Calculated properties

scotlandite (PbSO3)
functional: SevenNet-0 (machine-learned potential)
formation energy per atom: -1.34 eV per atom
lab value: PbSO3 (phase not stated): formation enthalpy -669.9 kJ/mol (298 K)